RPBE//rev-vdW-DF2 predicts that the Mo(111) surface reaction step MoO<sub>2</sub>Br<sub>2</sub>(s) + BH<sub>2</sub>(s) → MoO<sub>2</sub>Br(s) + BH<sub>2</sub>Br(s), with (s) denoting an adsorbed surface species (remark: only an estimate, as no saddle converged; a reactant or product has no intact minimum) has an activation energy E<sub>a</sub> (reference: reactants adsorbed separately) of 1.47 eV.

r2SCAN+rVV10//rev-vdW-DF2 gives the MoCl<sub>5</sub>* + SiCl<sub>3</sub>* → MoCl<sub>4</sub>* + SiCl<sub>4</sub>* step on the (112) surface of tetragonal MoSi<sub>2</sub> with Si termination (remark: the same calculation in rev-vdW-DF2 missed its lab check; a lower path, on which other bonds change too, may exist; further bonds break past the saddle) an activation energy E<sub>a</sub> (reference: reactants adsorbed separately) of 1.64 eV.

optB88-vdW//rev-vdW-DF2 predicts that the reaction Al(N(CH3)2)3* + Ti(N(CH3)2)2Cl2* → Al(N(CH3)2)3Cl* + Ti(N(CH3)2)2Cl* on Al-terminated γ-TiAl(110) (remark: the same calculation in rev-vdW-DF2 missed its lab check) has an activation energy E<sub>a</sub> (reference: reactants adsorbed separately) of 1.48 eV.

optB88-vdW//rev-vdW-DF2 predicts that the reaction Rh(CH2CHCH2)3* + O* → Rh(CH2CHCH2)2* + CH2CHCH2O* on Rh(111) precovered with 5.7 CO per nm² (periodic surface cell of 1.57 square nanometres) (remark: the same calculation in rev-vdW-DF2 missed its lab check on clean surfaces' barriers; the barrier may be too low, as DFT didn't follow the whole path; DFT didn't follow the whole path) has an activation energy E<sub>a</sub> (reference: reactants adsorbed separately) of 1.51 eV and an E<sub>a</sub>,rev (from separately adsorbed products) of 2.95 eV.

r2SCAN+rVV10//rev-vdW-DF2 predicts that the reaction C2H2* + O* → CHC* + OH* on Ir(211) (remark: the same calculation in rev-vdW-DF2 missed its lab check) has an activation energy E<sub>a</sub> (reference: reactants adsorbed separately) of 2.06 eV.

optB88-vdW//rev-vdW-DF2 gives Al(C<sub>2</sub>H<sub>5</sub>)<sub>3</sub>Cl* + ScCl<sub>2</sub>* -> Al(C<sub>2</sub>H<sub>5</sub>)<sub>2</sub>Cl* + Sc(C<sub>2</sub>H<sub>5</sub>)Cl<sub>2</sub>* on Al/Sc-terminated Al<sub>3</sub>Sc (111) (remark: the same calculation in rev-vdW-DF2 missed its lab check; the saddle is only one stage's, and another may be higher; DFT didn't follow the whole path) an activation energy E<sub>a</sub> (reference: reactants adsorbed separately) of 0.20 eV.

optB88-vdW//rev-vdW-DF2 predicts that the reaction WCl* + H* → W* + HCl* on Si-terminated tetragonal WSi2(112) (remark: the same calculation in rev-vdW-DF2 missed its lab check; only an estimate, as no saddle converged) has an activation energy E<sub>a</sub> (reference: reactants adsorbed separately) of 2.83 eV.

rev-vdW-DF2 gives the reaction CH2CH* + O* → C2H2* + OH* on Pt(111) (remark: this method missed its lab check) an activation energy E<sub>a</sub> (reference: reactants adsorbed separately) of 1.21 eV.

rev-vdW-DF2 predicts that the reaction CH3C(CH)N* + O* → CH3C(C)N* + OH* on Co(0001) (remark: this method missed its lab check) has an activation energy E<sub>a</sub> (reference: reactants adsorbed separately) of 1.20 eV.

r2SCAN+rVV10//rev-vdW-DF2 gives the reaction MoF* + H* → Mo* + HF* on Mo/N-terminated β-Mo2N(001) (remark: the same calculation in rev-vdW-DF2 missed its lab check; the saddle is only one stage's, and another may be higher; DFT didn't follow the whole path) an activation energy E<sub>a</sub> (reference: reactants adsorbed separately) of 2.47 eV.

r2SCAN+rVV10//rev-vdW-DF2 predicts that the step in which adsorbed CH<sub>3</sub> and adsorbed O react to give adsorbed CH<sub>2</sub> and adsorbed OH on Ru(0001) (remark: the same calculation in rev-vdW-DF2 missed its lab check) has an activation energy E<sub>a</sub> (reference: reactants adsorbed separately) of 1.58 eV.

rev-vdW-DF2 gives the reaction Ni(CH2CHCH2)(Cp)* + H* → Ni(Cp)* + CH3CHCH2* on Al/Ni-terminated NiAl(110) (remark: this method missed its lab check; the path may rise further; only an estimate, as no saddle converged) an activation energy E<sub>a</sub> (reference: reactants adsorbed separately) of 0.78 eV.

r2SCAN+rVV10//rev-vdW-DF2 predicts that the reaction Al(C2H5)2* + TaCl5* → Al(C2H5)2Cl* + TaCl4* on Al-terminated Al3Ta(110) (remark: the same calculation in rev-vdW-DF2 missed its lab check) has an activation energy E<sub>a</sub> (reference: reactants adsorbed separately) of 0.07 eV.

r2SCAN+rVV10//rev-vdW-DF2 predicts that the reaction Al(CH3)2* + WO2Cl2* → Al(CH3)2Cl* + WO2Cl* on W(110) (remark: the same calculation in rev-vdW-DF2 missed its lab check; a pose with a barely broken bond is lower; only an estimate, as no saddle converged) has an activation energy E<sub>a</sub> (reference: reactants adsorbed separately) of 0.11 eV.

rev-vdW-DF2 gives the reaction Ti(CH3CH(CH2)CH3)CpCl2* + H* → TiCpCl2* + CH3CH(CH3)CH3* on Al-terminated Al3Ti(110) (remark: this method missed its lab check) an activation energy E<sub>a</sub> (reference: reactants adsorbed separately) of 0.73 eV.

RPBE//rev-vdW-DF2 predicts that the surface reaction RhCl(PF3)2(ads) + H(ads) → Rh(PF3)2(ads) + HCl(ads) on Al/Rh-terminated RhAl(110) (remark: only an estimate, as no saddle converged) has an activation energy E<sub>a</sub> (reference: reactants adsorbed separately) of 0.60 eV.

optB88-vdW//rev-vdW-DF2 gives the surface reaction MoF<sub>6</sub>(ads) + SiCl<sub>3</sub>(ads) → MoF<sub>5</sub>(ads) + SiCl<sub>3</sub>F(ads) on Si-terminated Mo<sub>3</sub>Si(110) (remark: the same calculation in rev-vdW-DF2 missed its lab check; the saddle is only one stage's, and another may be higher; DFT didn't follow the whole path) an activation energy E<sub>a</sub> (reference: reactants adsorbed separately) of 1.04 eV.

RPBE//rev-vdW-DF2 predicts that the reaction NH3* + I* → NH2* + HI* on Si-terminated NbSi2(10-12) has an activation energy E<sub>a</sub> (reference: reactants adsorbed separately) of 1.44 eV.

r2SCAN+rVV10//rev-vdW-DF2 gives the surface reaction Ni(acac)2(ads) + H(ads) → Ni(acac)(ads) + Hacac(ads) on Ni(111) (Hacac: acetylacetone (enol), acac: acetylacetonate) (remark: the same calculation in rev-vdW-DF2 missed its lab check; its magnetic state may differ from rev-vdW-DF2's; close to its periodic image, so may depend on the cell's size; the saddle is only one stage's, and another may be higher; DFT didn't follow the whole path) an activation energy E<sub>a</sub> (reference: reactants adsorbed separately) of 1.28 eV.

r2SCAN+rVV10//rev-vdW-DF2 gives the reaction IrCl3* + SiH3* → IrCl2* + SiH3Cl* on Si-terminated IrSi(011) (axes b < a < c) (remark: the same calculation in rev-vdW-DF2 missed its lab check; a bond is so stretched that an adsorbate may be little more than its pieces; the path may rise further; the path may not begin at the reactant's pose; only an estimate, as no saddle converged; the top lies below the separated reactants or products) an activation energy E<sub>a</sub> (reference: reactants adsorbed separately) of -0.17 eV.